compound & space group & system & theory & remark & result & experiment \\
\hline
CdNi$_{6}$Nb & P4/mmm & - & r2SCAN+rVV10 & - & electronic density of states near the Fermi level (within about 0.2 eV) 0.822 states/eV per atom & - \\
A15 V3Pt & Pm-3n & +1.5% uniaxial strain along [110], other dimensions held & HISS & - & calculated electronic band gap 0.00 eV & unstrained V3Pt (A15, Pm-3n): band gap 0 eV (a metal, no gap) \\
tetragonal IrTi & - & - & GGA-PBEsol & - & lowest zone-centre optic mode frequency (negative when imaginary) 193.7 cm-1 & - \\
HgInSbSe & R3m & - & GGA-PBEsol & doubtful: differences from other cells or methods may come from unequal k-meshes, smearings or other settings & average linear thermal expansion coefficient at 300 K 7.557 ppm/°C; thermodynamic Grüneisen parameter γ$_{th}$ at 300 K 0.796 & - \\
Zn$_{2}$Be$_{2}$STe$_{3}$ & Pmm2 & - & PET-MAD-S 1.6 (machine-learned potential) & - & incompressibility 57 GPa & - \\
ZnCdMg$_{2}$O$_{4}$ & P4mm & -3% biaxial strain in the (001) plane & r²SCAN & - & strain energy E$_{s}$ 9.445 meV per atom; average in-plane stress (tensile positive) -4.181 GPa & - \\
CdSiN$_{2}$ & I$\bar{4}$2d & -2.25% biaxial strain in the (001) plane & PBE0 & - & calculated electronic band gap 3.80 eV & - \\
AlW$_{2}$ & I4/mmm & - & OFR2 & - & cell volume per atom 15.4 Å³ per atom & - \\